When a (10-10)-oriented surface of TiPo in #194 (Po termination above 2 Ti) is calculated with r²SCAN, the outer atoms move out from slab middle (Po) is 0.16 Å.

When the (20-1) surface of Fe2InO4 in P2/c (ending in O over Fe, O, O, In, O, Fe and O) is calculated with r²SCAN, the outer atoms move out from slab middle (O) is -0.28 Å.

We ran r²SCAN on a (010)-oriented surface of orthorhombic dimanganese boride (Mn termination above Mn2B2) and found that its outer atoms move out from slab middle (Mn) is 0.05 Å.

We ran r²SCAN on a (10-11)-oriented surface of Ba4HfRu3O12 in #166 (half a layer of Hf termination above Ba) and found that its outer atoms move out from slab middle (Hf) is -0.21 Å.

When a (212)-oriented surface of AuSnF6 in #2 (F termination above 2 F) is calculated with r2SCAN+rVV10, the outer atoms move out from slab middle (F) is 0.55 Å.

We ran r²SCAN on a (110)-oriented surface of SrPt4Ag in #216 (half a layer of Pt termination above SrPt2Ag) and found that its outer atoms move out from slab middle (Pt) is -0.09 Å.

When a (10-10)-oriented surface of FeWN2 in #194 (N termination above FeW) is calculated with r²SCAN, the outer atoms move out from slab middle (N) is -0.21 Å.

When a (103)-oriented surface of SrCo2As2 in #139 (Co termination above As) is calculated with r²SCAN, the outer atoms move out from slab middle (Co) is -0.37 Å.

When a (001)-oriented surface of Ba2OTe in #129 (Ba termination above Te) is calculated with r2SCAN+rVV10, the outer atoms move out from slab middle (Ba) is -0.04 Å.

When the (110) surface of YZr3N4 in Cmmm (ending in half a plane of YZr over 2 N) is calculated with r²SCAN, the outer atoms move out from slab middle (Zr) is -0.36 Å and the outer atoms move out from slab middle (Y) is -0.04 Å.

We ran r2SCAN+U on the (001) surface of BaFe4InO7 in P21 (ending in Fe over O) and found that its outer atoms move out from slab middle (Fe) is -0.10 Å.

We ran r2SCAN+rVV10 on a (100)-oriented surface of michenerite (BiPdTe) (BiTe termination above 2 Pd) and found that its outer atoms move out from slab middle (Te) is 0.00 Å and its outer atoms move out from slab middle (Bi) is -0.06 Å.